Compound, Symmetry, Case, Theory, Remark, Work function [eV]
RuPt, R-3m, "(10-11) surface, 4.7 Å film", DFT-PBEsol, -, 5.4
hexagonal Y₃MnAl₃Si₂, "P6̄2m, no. 189", "(101̄0) facet, 17.7 Å thick", DFT (LDA), not the ground state, 2.9
Ti6C3O2, C2/m, "(110) surface, 4.3 Å film", TM, -, 3.4
SrAg2Zn2, P4/nmm, "(100) surface, 8.9 Å film", DFT-r2SCAN, -, 3.4
IrSnS4, C2/m, "sheet, 4 layers", OFR2, -, 6.1
orthorhombic Cu₆Zn₅Al, "Cmmm, no. 65", "(010) facet, 18.9 Å thick", SOGGA, -, 4.8
tetragonal MoCo₃Al₂, "P4/mmm, no. 123", "(110) facet, 7.7 Å thick", r²SCAN-L, -, 4.7
orthorhombic LaYPt₂, "Amm2, no. 38", "(010) facet, 11.5 Å thick", r²SCAN+SOC, -, 3.2
FeCo4Ni3, R3m, "(11-20) surface, 6.1 Å film", DFT-r2SCAN, -, 4.3
cubic ScAuCuGa, "F4̄3m, no. 216", "(110) facet, 8.9 Å thick", DFT-r2SCAN, -, 4.0
orthorhombic VRh, "Cmmm, no. 65", "(100) facet, 11.5 Å thick", DFT-HSE06, -, 4.6
tetragonal Zr₂MnCu, "P4/mmm, no. 123", "(110) facet, 6.8 Å thick", DFT-HSE06, -, 4.0